Ti2NbZr3Ge4 (Amm2, no. 38), biaxial ε∥ = +0.8%, (100) plane by r²SCAN => a 3.702 angstrom, b 9.910 angstrom, lattice parameter c 9.842 angstrom, density ρ 6.923 g/cm3, average nearest-neighbor distance 2.659 angstrom, shortest bond length from Nb to its first coordination sphere 2.654 angstrom
HgLiFrS2 (I-4m2, no. 119) by PET-MAD-S 1.6 (machine-learned potential) => incompressibility 27 GPa
Zn6S2Te3Se (P1), at 2 GPa by GLLB-SC => calculated VBM–CBM gap 2.13 eV
CuCo2Sc4 (R-3m, no. 166) by HSE => calculated VBM–CBM gap 0.00 eV